Simulation summary

| compound | symmetry | method | bulk elastic modulus [GPa] |
|---|---|---|---|
| RaSiO3 | P63/mmc | r2SCAN | 105 |